First-principles data

Calculations on Sc3BO6 (Cmc21) with hybrid DFT (HSE06) yield a Λ50 at 300 K (phonon BTE, HSE06) of 19.1 nm, a HSE06-BTE average κ_lat at 300 K with no isotope scattering of 5.35 W/m-K and a 4-phonon scattering normalised by total scattering for heat-transporting modes at 300 K (phonon Boltzmann equation, HSE06 hybrid DFT) of 6.5 %.
Calculations on InScS3 (Cmc21, orthorhombic) with r2SCAN+rVV10 yield a wavenumber of the lowest optical phonon at the Γ point of 18 cm-1 and a highest zone-centre vibrational wavenumber excluding the longitudinal-optical (LO) shift of 351 cm-1.